PBEsol predicts that Ta5HfC3Si3 [Cm] has a volume of 14 Å³ per atom.
rev-vdW-DF2 predicts that lead gallium telluride (Pb₂Ga₂Te₅) [P3̄m1] (-1% (112̄0) biaxial strain) has a volume of 30 Å³ per atom.
PET-MAD-S 1.6 (machine-learned potential) gives chalcopyrite zinc silicon arsenide (-1% (100) biaxial strain) a volume of 21 Å³ per atom.
PBEsol gives gold aluminum tin oxide (AuAlSn₂O₆) [Pmm2] (P = 5 GPa) a volume of 12 Å³ per atom.
PBEsol+D3(BJ) gives InGaTe2 [R3m] a volume of 30 Å³ per atom.
LDA gives BiSbTe₃ [P2₁/m] a volume of 32 Å³ per atom.
r²SCAN+rVV10 predicts that Cs2CaH2Cl2 [P4/mmm] has a volume of 31 Å³ per atom.
rigid-ion Morse (force field) gives GeSiO4 [Ima2] (at 1.5 GPa) a volume of 17 Å³ per atom.
Stillinger-Weber (force field) predicts that Cd₂TeS [P4̄m2] has a volume of 29 Å³ per atom.
PBE gives PbSi4C5 [R3m] a volume of 12 Å³ per atom.
PBE predicts that calcium strontium tin oxide (CaSrSn₂O₆) [Fm3̄m] has a volume of 14 Å³ per atom.
r²SCAN gives Pb2ZnSeTe2 [P3m1] (at 3 GPa) a volume of 28 Å³ per atom.